Computed values

[mBJ] Ta2O5 (Pmm2): orientationally averaged effective hole mass (harmonic average) = 2.117 mₑ
[WC] rubidium cadmium fluoride (RbCdF3) (Pm-3m, #221), -0.75% biaxial strain in the (110) plane (remark: doubtful): orientationally averaged effective hole mass (harmonic average) = 0.962 mₑ
[DFT-PBE] O5SiW (I4mm, #107) (remark: doubtful): orientationally averaged effective hole mass (harmonic average) = 1.383 mₑ
[DFT (r2SCAN)] YGaAl2N4 (C2/m), +1% uniaxial strain along [100] (remark: doubtful): orientationally averaged effective hole mass (harmonic average) = 0.494 mₑ
[DFT (LDA)] Rb2SnF6 (P-3) (remark: doubtful): orientationally averaged effective hole mass (harmonic average) = 5.469 mₑ
[PBE+D3] 21R-silicon carbide, +1% biaxial strain in the (11-20) plane: orientationally averaged effective hole mass (harmonic average) = 0.689 mₑ, ΔE vs. the undeformed cell = 3.591 meV atom⁻¹, mean in-plane normal stress in the tension-positive convention = 5.349 GPa [observed: unstrained SiC (α, P63mc): hole mass 1 m_e (weighted average)]
[DFT-PBE] AlCu2O4Sc (P312, #149): orientationally averaged effective hole mass (harmonic average) = 4.029 mₑ
[AM05] ordered Na2S0.5Se0.5 (P4/mmm, #123), -1% biaxial strain in the (001) plane (remark: doubtful): orientationally averaged effective hole mass (harmonic average) = 0.866 mₑ
[DFT (LDA)] Al3BiO6 (R3, #146): orientationally averaged effective hole mass (harmonic average) = 1.609 mₑ, Voigt–Reuss–Hill shear modulus = 101.4 GPa, VRH Young's modulus = 258.4 GPa, c11 = 368.6 GPa, c12 = 146.2 GPa
[DFT-PBEsol] Ba4O8SnZr (C2/m, #12) (remark: doubtful): orientationally averaged effective hole mass (harmonic average) = 1.665 mₑ
[DFT-PBE] Ge2MgN4Sn (Cm, #8), +2.4% biaxial strain in the (001) plane, other dimensions held (remark: doubtful): orientationally averaged effective hole mass (harmonic average) = 0.915 mₑ
[optB88-vdW] ordered In0.75Al0.25N (Pm, #6): orientationally averaged effective hole mass (harmonic average) = 0.185 mₑ
[DFT (r2SCAN)] AlGaO3 (R3c, #161), +1% biaxial strain in the (0001) plane, other dimensions held: orientationally averaged effective hole mass (harmonic average) = 1.586 mₑ
[TPSS] ordered Mg0.25Zn0.75O (I-42m, #121): orientationally averaged effective hole mass (harmonic average) = 0.625 mₑ
[DFT-PBEsol] ordered Hf0.5Zr0.5O2 (Pc, #7), +1.5% uniaxial strain along [001] (remark: doubtful): orientationally averaged effective hole mass (harmonic average) = 2.485 mₑ
[PBE+D3] GeSi2O6 (C2), -3% biaxial strain in the (001) plane (remark: doubtful): orientationally averaged effective hole mass (harmonic average) = 2.529 mₑ
[PBE+D3(BJ)] AlGaInP3 (Cm, #8), -1% uniaxial strain along [010]: orientationally averaged effective hole mass (harmonic average) = 0.251 mₑ
[DFT-PBE] HgAl2Te4 (I-4): orientationally averaged effective hole mass (harmonic average) = 0.257 mₑ
[GLLB-SC] MgZnO2 (P-4m2), +2.4% biaxial strain in the (001) plane, other dimensions held: orientationally averaged effective hole mass (harmonic average) = 1.158 mₑ
[DFT-PBEsol] ordered Al0.75In0.25P (P-43m, #215), -0.5% biaxial strain in the (001) plane: orientationally averaged effective hole mass (harmonic average) = 0.358 mₑ, ΔE vs. the undeformed cell = 0.404 meV atom⁻¹, mean in-plane normal stress in the tension-positive convention = -0.583 GPa
[DFT-PBEsol] BInN2 (R3m, #160), at 2.5 GPa: orientationally averaged effective hole mass (harmonic average) = 0.351 mₑ
[DFT-PBEsol] ordered In0.375Al0.625N (P3m1, #156), +0.75% shear strain between [1-100] and [0001]: orientationally averaged effective hole mass (harmonic average) = 0.601 mₑ, ΔE vs. the undeformed cell = 0.146 meV atom⁻¹, tangential stress = 0.498 GPa
[PBE+D3(BJ)] ordered Al0.25Ga0.75P (R3m, #160): orientationally averaged effective hole mass (harmonic average) = 0.234 mₑ
[DFT (LDA)] SSeSn (Cm, #8), +1% biaxial strain in the (001) plane: orientationally averaged effective hole mass (harmonic average) = 0.430 mₑ
[GFN1-xTB (tight binding)] ordered MoSe0.5S1.5, two-dimensional crystal, -0.8% biaxial strain in its plane: orientationally averaged effective hole mass (harmonic average) = 1.478 mₑ, ΔE vs. the undeformed cell = 1.319 meV atom⁻¹, average in-plane stress (tensile positive) = -0.859 N/m
[DFT (r2SCAN)] ordered Ga0.75Al0.25As0.75Sb0.25 (Cm, #8): orientationally averaged effective hole mass (harmonic average) = 0.135 mₑ
[DFT-PBEsol] Sc4GaN5 (R-3m) (remark: doubtful: the gap is so narrow that the bands may be inverted): orientationally averaged effective hole mass (harmonic average) = 0.620 mₑ
[DFT-PBEsol] Hf3ZrO8 (P4/mmm) (remark: doubtful): orientationally averaged effective hole mass (harmonic average) = 0.706 mₑ
[revPBE] zinc-blende gallium phosphide, +2% biaxial strain in the (110) plane: orientationally averaged effective hole mass (harmonic average) = 0.215 mₑ [observed: unstrained GaP (F-43m): hole mass 0.6 m_e (single value)]
[MS2] Al3As2Ga3Sb4 (Cm, #8): orientationally averaged effective hole mass (harmonic average) = 0.183 mₑ
[DFT-PBEsol] CeZr3O8 (Amm2) (remark: doubtful): orientationally averaged effective hole mass (harmonic average) = 1.908 mₑ
[GLLB-SC] cubic perovskite lead metastannate (Pm-3m, #221) (remark: doubtful): orientationally averaged effective hole mass (harmonic average) = 0.922 mₑ